DFT results

According to DFT-r2SCAN, Zr5Ti3Pd2Au2 [#44] has a crystal density of 8.729 g/cm3, an average nearest-neighbor distance ⟨d_NN⟩ of 2.865 angstrom, a cell length a of 4.533 angstrom, a unit cell dimension b of 4.550 angstrom, a cell length c of 22.26 angstrom and an average distance between Zr and its 13 nearest neighbours of 3.084 angstrom. According to SevenNet-0 (machine-learned potential), Pd4Au [#71] has a K_0 of 165 GPa. At the HSE12 level, V2Pt [I4/mmm] shows a computed VBM–CBM gap of 0.00 eV. According to DFT-HSE06, a (111)-oriented surface of Cu3Au-type TiIr3 (6.6 Å thin film) (remark: doubtful: it includes the strain energy of another functional's geometry) has an E_surf of 2.89 J m-2. At the DFT-r2SCAN level, neutral antisite nickel on the tellurium sublattice (NiTe) in CuNi2TeO6 [#146] (40-atom supercell, elemental reference states) (remark: doubtful) shows an energy of formation of 1.68 eV. According to DFT (LDA), a (10-11)-oriented surface of Ta3In2Se6 [#155] (5.0 Å thin film) has a work function φ of 4.55 eV. At the DFT-PBEsol level, a (001)-oriented surface of Mg8Ga [#139] (4.4 Å thin film) shows an E_surf of 0.77 J m-2. According to DFT-HSE06, a barium atom occupying a rubidium lattice site (BaRb) in RbGaH2 [#62] (1 of 16 replaced) has a computed HOMO-LUMO gap of 0.000 eV. At the DFT-r2SCAN level, La2CuIn7 [P4mm] shows a DOS near E_F (about ±0.4 eV) of 0.376 states/eV per atom. According to DFT-r2SCAN, a (001)-oriented surface of ZnVO3 [#2] (5.0 Å thin film) has a magnetic moment per atom of 0.20 Bohr magnetons per atom. According to r2SCAN+SOC, Ta substituting for Y in LaY2In9 [P4/mmm] (1 in 4) has a DOS near E_F (about ±0.4 eV) of 0.432 states/eV per atom. According to DFT-r2SCAN, Hf substituting for Zn in chalcopyrite ZnSnP2 [I-42d] (1 in 8) has a ΔE_sub of 0.98 eV.